DFT results

compound	case	theory	shortest manganese-copper distance [Å]	manganese solute charge by Bader partitioning [e]	expansion normal to the boundary relative to the clean boundary [Å]	Mn dopant magnetic moment [μ_B]
Mn segregated to the Σ11 (113)[1-10] symmetric tilt GB in face-centred cubic Cu	substitutional at Cu site, 1.18 solute atoms/nm²	r²SCAN	2.57	0.73	0.04	3.98